r2SCAN on HSE06 geometries predicts that a fluorine–nitrogen defect pair (F_{C}–N_{C}) in 4H-SiC (4H polytype, charge +1, spin 1/2, on the hexagonal site of C and the quasi-cubic site of C, about C1 symmetry, nucleus: F with 1 Si at 1.61 Å, part of the defect, 2.24 Å from the atom with the most spin) (remark: this charge is never the stable one) has a net unpaired spin inside the atomic Voronoi polyhedron of 0.051 electrons. HSE gives a hafnium–oxygen divacancy (v_{Hf}–v_{O}) in Hf1 O2 (Pca2₁) (charge -1, spin 1/2, on the O site with 3 Hf at a mean 2.10 Å, about C1 symmetry, nucleus: Hf with 8 O at 2.05 to 2.71 Å, 2.71 Å from the atom with the most spin) (remark: this charge is never the stable one; the electron may be partly the host's own) a net unpaired spin inside the atomic Voronoi polyhedron of -0.008 electrons, a PAW-sphere p spin population of the atom of -0.001 electrons and a d-projected spin magnetization within the atom's PAW sphere of -0.007 electrons. HSE gives an oxygen–oxygen defect pair (Oᵢ–Oᵢ) in low quartz (SiO₂) (charge -1, spin 1/2, about C1 symmetry, nucleus: Si with 5 O at 1.63 to 2.03 Å, 2.03 Å from the atom with the most spin) a net unpaired spin inside the atomic Voronoi polyhedron of -0.001 electrons, a s-projected spin magnetization within the atom's PAW sphere of -0.001 electrons and a PAW-sphere p spin population of the atom of -0.001 electrons. PBEsol on HSE06 geometries predicts that titanium substituting for silicon in N2 O1 Si2 (Cmc2₁) (charge -2, spin 1, about C1 symmetry, nucleus: Ti with 1 O at 1.91 Å and 3 N at 2.05 to 2.08 Å, part of the defect and with the most spin) (remark: this charge is never the stable one; the ground state is unsure) has a net unpaired spin inside the atomic Voronoi polyhedron of 1.452 electrons. PBEsol on HSE06 geometries gives a fluorine–fluorine defect pair (Fᵢ–Fᵢ) in cubic In₂O₃ (charge -1, spin 1/2, about C1 symmetry, nucleus: In with 6 O at 2.11 to 2.24 Å, 4.64 Å from the atom with the most spin) a net unpaired spin inside the atomic Voronoi polyhedron of 0.002 electrons. PBEsol on HSE06 geometries predicts that substitutional technetium in Si (charge 0, spin 1/2, about D2d symmetry, nucleus: Si with 4 Si at 2.35 to 2.36 Å, 3.86 Å from the atom with the most spin, mean of 4 alike) (remark: another electronic state than HSE06's; not a gapped ground state in this method) has a net unpaired spin inside the atomic Voronoi polyhedron of 0.003 electrons. r2SCAN on HSE06 geometries gives phosphorus substituting for silicon in beta-Si₃N₄ (charge 0, spin 1/2, about C1 symmetry, nucleus: P with 4 N at 1.67 to 1.81 Å, part of the defect and with the most spin) (remark: this charge is never the stable one) a net unpaired spin inside the atomic Voronoi polyhedron of 0.379 electrons. DD-PBE0 on HSE06 geometries predicts that an oxygen divacancy (v_{O}–v_{O}) in baddeleyite (ZrO₂) (charge +1, spin 1/2, on the O site with 4 Zr at a mean 2.21 Å and the O site with 3 Zr at a mean 2.09 Å, about C1 symmetry, nucleus: Zr with 5 O at 2.03 to 2.23 Å, 3.47 Å from the atom with the most spin) has a net unpaired spin inside the atomic Voronoi polyhedron of 0.211 electrons. DD-PBE0 on HSE06 geometries gives a gallium vacancy defect in Ga1 P1 (charge -2, spin 1/2, about C3v symmetry, nucleus: Ga with 4 P at 2.36 to 2.37 Å, 4.5 Å from the atom with the most spin, mean of 3 alike) a net unpaired spin inside the atomic Voronoi polyhedron of -0.001 electrons. HSE gives a vacancy–oxygen defect pair (v_{Ge}–Oᵢ) in Ge (at the measured lattice, charge -1, spin 1/2, about Cs symmetry, nucleus: Ge with 3 Ge at 2.46 to 2.55 Å, 3.19 Å from the atom with the most spin) (remark: probably depends on the cell's size; sensitive to the k-mesh) a net unpaired spin inside the atomic Voronoi polyhedron of 0.175 electrons, a s-projected spin magnetization within the atom's PAW sphere of 0.066 electrons and a PAW-sphere p spin population of the atom of 0.059 electrons. PBEsol on HSE06 geometries predicts that a vacancy–hydrogen defect pair (v_{As}–Hᵢ) in As1 Ga1 (charge -1, spin 1/2, about C1 symmetry, nucleus: Ga with 4 As at 2.45 to 2.46 Å, 4.13 Å from the atom with the most spin) (remark: this charge is never the stable one) has a net unpaired spin inside the atomic Voronoi polyhedron of 0.029 electrons. r2SCAN on HSE06 geometries gives a carbon–hydrogen defect pair (Cᵢ–Hᵢ) in C (Fd-3m) (charge 0, spin 1/2, about Cs symmetry, nucleus: C with 4 C at 1.44 to 1.58 Å, 2.23 Å from the atom with the most spin, mean of 2 alike) a net unpaired spin inside the atomic Voronoi polyhedron of 0.044 electrons. DD-PBE0 on HSE06 geometries predicts that an indium–phosphorus divacancy (v_{In}–v_{P}) in In1 P1 (charge +1, spin 1/2, about Cs symmetry, nucleus: In with 4 P at 2.54 to 2.57 Å, 2.56 Å from the atom with the most spin) has a net unpaired spin inside the atomic Voronoi polyhedron of 0.002 electrons. DD-PBE0 on HSE06 geometries predicts that lanthanum substituting for zirconium in ordered Hf₀.₅Zr₀.₅O₂ (Pc) (polar orthorhombic phase, Hf and Zr in alternate (001) planes, charge +2, spin 3/2, about C1 symmetry, nucleus: Hf with 7 O at 2.02 to 2.32 Å, 5.11 Å from the atom with the most spin) (remark: a lower, rearranged state exists; the ground state is unsure; the defect's images may have set the spin's place) has a net unpaired spin inside the atomic Voronoi polyhedron of -0.011 electrons. HSE gives C on Si's site next to interstitial H in zinc-blende SiGe (F-43m) (an ordered alloy, charge 0, spin 1/2, about C3v symmetry, nucleus: Si with 4 Ge at 2.35 to 2.40 Å, 2.35 Å from the atom with the most spin, mean of 3 alike) a net unpaired spin inside the atomic Voronoi polyhedron of 0.021 electrons, a s-projected spin magnetization within the atom's PAW sphere of -0.002 electrons, a PAW-sphere p spin population of the atom of -0.004 electrons and a d-projected spin magnetization within the atom's PAW sphere of 0.005 electrons. PBEsol on HSE06 geometries predicts that an oxygen divacancy (v_{O}–v_{O}) in hafnon (HfSiO₄) (charge -3, spin 1/2, about C1 symmetry, nucleus: Si with 4 O at 1.59 to 1.64 Å, 3.21 Å from the atom with the most spin) has a net unpaired spin inside the atomic Voronoi polyhedron of 0.006 electrons.